Simulation summary

Calculations on N on O's site in TeSe3O [P1] (site 1a at 0.33 0.8 0.02) with r2SCAN+rVV10 with HSE06 band edges (remark: further charges may be stable) yield a transition level above valence band (0/-1) of 0.27 eV and a transition level below conduction band (0/-1) of 1.57 eV.

With PBE0, we obtain for the C–C complex (CN–CN) in Si2N2O [Cmc21, orthorhombic] a transition level above valence band (+2/0) of 0.99 eV, a transition level above valence band (0/-1) of 2.89 eV and a transition level above valence band (-1/-2) of 4.08 eV.

Calculations on H at an interstitial site (H(i)) in double perovskite Ba2InTaO6 with r2SCAN with HSE06 band edges (remark: further charges may be stable) yield a transition level above valence band (+1/-1) of 4.08 eV and a transition level below conduction band (+1/-1) of 1.80 eV.

With DD-RSH-CAM, we obtain for O vacancy in Pb(OH)I [Pnma] a transition level above valence band (+2/0) of 1.62 eV, a transition level below conduction band (+2/0) of 2.61 eV, a transition level above valence band (0/-2) of 3.72 eV and a transition level below conduction band (0/-2) of 0.51 eV.

Calculations on F vacancy in CaSnF6 [Fm-3m] with HSE06 yield a transition level above valence band (+1/0) of 5.27 eV, a transition level below conduction band (+1/0) of 2.82 eV, a transition level above valence band (0/-1) of 6.27 eV and a transition level below conduction band (0/-1) of 1.83 eV.

With r2SCAN with HSE06 band edges, we obtain for a Mg atom occupying a Be lattice site (MgBe) in Be2PN3 [Cmc21, orthorhombic] (remark: further charges may be stable) a transition level above valence band (+1/0) of 0.34 eV and a transition level below conduction band (+1/0) of 5.99 eV.

With DD-RSH-CAM, we obtain for a N atom occupying a S lattice site (NS) in CdGaSbS [R3m, rhombohedral] a transition level above valence band (0/-1) of 0.03 eV and a transition level below conduction band (0/-1) of 0.99 eV.

With HSE06, we obtain for Li on Mg's site in Ba2MgSi2O7 [P-421m] (remark: further charges may be stable) a transition level above valence band (0/-1) of 1.00 eV and a transition level below conduction band (0/-1) of 5.27 eV.